Simulation summary

Q: What does r2SCAN shifted to the HSE06 gap give for CuKO in I4/mmm, #139?
A: The n_∞ is 1.88, the optical dielectric constant is 3.52, the 589 nm refractive index is 1.97, the birefringence in the long-wavelength limit is 0.124, the optical anisotropy Δn (589 nm) is 0.165 and the V_d is 12.

Q: What does r2SCAN+rVV10 shifted to the HSE06 gap give for Cs2CN2 in Immm, #71?
A: The n_∞ is 1.71, the optical dielectric constant is 2.92, the 589 nm refractive index is 1.75, the birefringence in the long-wavelength limit is 0.291, the optical anisotropy Δn (589 nm) is 0.328 and the V_d is 26.